DFT results

NaOCN [R3m]
functional: r2SCAN meta-GGA
crystallographic density D_x: 1.95 g/cm3
energy relative to the most stable decomposition products: 21 meV per atom
cohesive energy: 5.12 eV atom⁻¹
observed: density 1.937 g/cm³ (F5_1 type)

CdHSeF [P6cc]
functional: r2SCAN meta-GGA
crystallographic density D_x: 4.62 g/cm3
energy relative to the most stable decomposition products: 77 meV per atom
cohesive energy: 2.83 eV atom⁻¹

Pd2ReTa2 [I4/mmm]
functional: r2SCAN meta-GGA
crystallographic density D_x: 15.89 g/cm3
energy relative to the most stable decomposition products: 40 meV per atom
cohesive energy: 6.77 eV atom⁻¹
electronic density of states at the Fermi level N(E_F): 0.53 per eV per atom

L12 Ir3Pa
functional: GGA-PBEsol
crystallographic density D_x: 20.38 g/cm3
electronic density of states at the Fermi level N(E_F): 0.44 per eV per atom

Be3As2 [P42/nmc]
functional: r2SCAN meta-GGA
crystallographic density D_x: 3.97 g/cm3
cohesive energy: 3.59 eV atom⁻¹

Au3BaGe [I4mm]
functional: GGA-PBE
crystallographic density D_x: 11.03 g/cm3
energy relative to the most stable decomposition products: 20 meV per atom
cohesive energy: 3.48 eV atom⁻¹
electronic density of states at the Fermi level N(E_F): 0.47 per eV per atom

Ag2Pb3Bi [Fmm2]
functional: r2SCAN meta-GGA
crystallographic density D_x: 10.98 g/cm3
energy relative to the most stable decomposition products: 37 meV per atom
cohesive energy: 2.71 eV atom⁻¹
electronic density of states at the Fermi level N(E_F): 0.43 per eV per atom

Ti5Te4 [I4/m]
functional: r2SCAN+rVV10
crystallographic density D_x: 6.34 g/cm3
cohesive energy: 4.64 eV atom⁻¹
electronic density of states at the Fermi level N(E_F): 0.495 per eV per atom

ReLaBN [P4/nmm]
functional: r2SCAN meta-GGA
crystallographic density D_x: 10.16 g/cm3
cohesive energy: 6.50 eV atom⁻¹
electronic density of states at the Fermi level N(E_F): 0.426 per eV per atom

PtMn3Ti2C [P4/mmm]
functional: r2SCAN meta-GGA
crystallographic density D_x: 8.21 g/cm3
energy relative to the most stable decomposition products: 684 meV per atom
cohesive energy: 4.56 eV atom⁻¹
electronic density of states at the Fermi level N(E_F): 0.74 per eV per atom

VTl3O4 [Imm2]
functional: r2SCAN meta-GGA
crystallographic density D_x: 7.68 g/cm3
cohesive energy: 4.46 eV atom⁻¹

NiLuAs [F-43m]
functional: r2SCAN+rVV10
crystallographic density D_x: 9.81 g/cm3
energy relative to the most stable decomposition products: 111 meV per atom
cohesive energy: 5.22 eV atom⁻¹

InTaSeS [P3m1]
functional: r2SCAN meta-GGA
crystallographic density D_x: 7.54 g/cm3
energy relative to the most stable decomposition products: 5 meV per atom
cohesive energy: 4.83 eV atom⁻¹
electronic density of states at the Fermi level N(E_F): 0.36 per eV per atom

Li2SmCuAs2 [P3m1]
functional: r2SCAN meta-GGA
crystallographic density D_x: 6.09 g/cm3

Ba2K5P3 [P63/mmc]
functional: r2SCAN+rVV10
crystallographic density D_x: 2.83 g/cm3
energy relative to the most stable decomposition products: 14 meV per atom
cohesive energy: 2.65 eV atom⁻¹

Be4MgLi [F-43m]
functional: r2SCAN meta-GGA
crystallographic density D_x: 1.70 g/cm3
energy relative to the most stable decomposition products: 85 meV per atom
cohesive energy: 3.01 eV atom⁻¹
electronic density of states at the Fermi level N(E_F): 0.22 per eV per atom

LiAsTe2 [C2/c]
functional: r2SCAN+rVV10
crystallographic density D_x: 5.28 g/cm3
energy relative to the most stable decomposition products: 34 meV per atom
cohesive energy: 2.83 eV atom⁻¹

BiCdAsBr2 [P3m1]
functional: rev-vdW-DF2
crystallographic density D_x: 6.02 g/cm3

NaNb2Te4 [P3m1]
functional: vdW-DF3-opt2
crystallographic density D_x: 6.35 g/cm3
energy relative to the most stable decomposition products: 43 meV per atom
electronic density of states at the Fermi level N(E_F): 0.63 per eV per atom

Tl3BaInI6 [I4mm]
functional: r2SCAN meta-GGA
crystallographic density D_x: 5.92 g/cm3
energy relative to the most stable decomposition products: 33 meV per atom
cohesive energy: 2.70 eV atom⁻¹

MgInP8 [P-1]
functional: r2SCAN meta-GGA
crystallographic density D_x: 3.21 g/cm3
energy relative to the most stable decomposition products: 70 meV per atom
cohesive energy: 3.32 eV atom⁻¹
electronic density of states at the Fermi level N(E_F): 0.32 per eV per atom

H3F6N [R3]
functional: r2SCAN+rVV10
crystallographic density D_x: 2.04 g/cm3
cohesive energy: 2.90 eV atom⁻¹

CdSbS3 [P-1]
functional: r2SCAN+rVV10
crystallographic density D_x: 4.67 g/cm3
energy relative to the most stable decomposition products: 110 meV per atom
cohesive energy: 3.02 eV atom⁻¹

K2W3O9(TeO3) [P21/c]
functional: r2SCAN meta-GGA
crystallographic density D_x: 5.79 g/cm3
energy relative to the most stable decomposition products: -5 meV per atom
cohesive energy: 5.61 eV atom⁻¹